First-principles data

- bare TiN(100), reaction Mo(CO)6 → Mo(CO)5* + CO* at a full inhibitor layer of thiophene (bound by thiophene → C4H3S* + ½ H2; 3.9 per nm²), less one molecule per cell,, 1.78 nm² cell: optB88-vdW//r2SCAN+rVV10 (remark: not checked against measurements; other bonds change too; the inhibitors move aside, over an unknown barrier) reaction energy with the products still adsorbed, referenced to the separated reactants -1.02 eV
- amorphous HfO2 surface with an OH density of 6.7 nm⁻², reaction SiMe2(C2H4CF3)(NMe2) → SiMe2(C2H4CF3)* + NMe2* (SiMe2(C2H4CF3)(NMe2) = (dimethylamino)dimethyl(3,3,3-trifluoropropyl)silane), simulation cell cross-section 1.19 nm²: HSE06-D3(BJ)//r2SCAN+rVV10 (remark: not checked against measurements; one patch of a glass that a learned potential made; other bonds change too) reaction energy with the products still adsorbed, referenced to the separated reactants -0.69 eV
- amorphous SiO2 surface with an OH density of 4.1 nm⁻², reaction O-[C6H15Si]* + HfCl4 → O-HfCl3* + [C6H15Si]Cl at a full inhibitor layer of (tert-butyl)(dimethylamino)dimethylsilane (bound by SiMe2(tBu)(NMe2) + H* → SiC6H15* + C2H7N; 2.1 per nm²), at a gas pressure of 10 Pa, in a 1.45 nm² simulation cell: transition-state theory on ωB97M-V//r2SCAN+rVV10 (remark: not checked against measurements; one patch of a glass that a learned potential made; the slab has a lower form; with estimated vibrations) log10(net TOF / s⁻¹) at 150 °C, without competing reactions -16.3, log10(net TOF / s⁻¹) at 250 °C, without competing reactions -13.3, log10(net TOF / s⁻¹) at 350 °C, without competing reactions -11.3
- bare (110) face of tungsten, reaction Hf(NMe2)4 → C8H23HfN4* + H* (by C-H scission; Hf(NMe2)4 = tetrakis(dimethylamido)hafnium) at a full inhibitor layer of dichlorodimethylsilane (bound by SiMe2Cl2 → SiC2H6* + 2 Cl*; 2.0 per nm²), at a gas pressure of 10 Pa, in a 1.48 nm² simulation cell: transition-state theory on optB88-vdW//r2SCAN+rVV10 (remark: not checked against measurements; assumes that the H is carried off; the inhibitors move aside, over an unknown barrier; with estimated vibrations) log10(net TOF / s⁻¹) at 150 °C, without competing reactions -1.4, log10(net TOF / s⁻¹) at 250 °C, without competing reactions -2.4, log10(net TOF / s⁻¹) at 350 °C, without competing reactions -3.1
- bare (10-10) face of ruthenium, reaction MoCl5 → MoCl4* + Cl* at a full inhibitor layer of aniline (bound by aniline → C6H6N* + ½ H2; 3.3 per nm²), at a gas pressure of 10 Pa, in a 0.92 nm² simulation cell: transition-state theory on rev-vdW-DF2//r2SCAN+rVV10 (remark: not checked against measurements; each molecule is taken to wait as the bound ion; its electronic state is in doubt; r2SCAN+rVV10's magnetism here may be an artefact; the adsorbed precursor is ionized, so this holds only at about one per cell; the inhibitors move aside, over an unknown barrier; the product can fall back, so it assumes a further step that takes 1 s; with estimated vibrations) log10(net TOF / s⁻¹) at 250 °C, without competing reactions -11.2, log10(net TOF / s⁻¹) at 400 °C, without competing reactions -10.6, log10(net TOF / s⁻¹) at 550 °C, without competing reactions -11.3
- bare (111) face of copper, reaction [C2H3O2]* + HfCp2Me2 → Me* + [C2H3O2]Hf(C5H5)2Me* (HfCp2Me2 = bis(cyclopentadienyl)dimethylhafnium) at a full inhibitor layer of acetic acid (bound by AcOH → C2H3O2* + ½ H2; 6.7 per nm²), simulation cell cross-section 1.48 nm²: r2SCAN+rVV10 dTS(Hf–O), reacting atoms 2.12 angstrom, dTS(Hf–C), reacting atoms 3.06 angstrom, dTS(C–Cu), reacting atoms 3.38 angstrom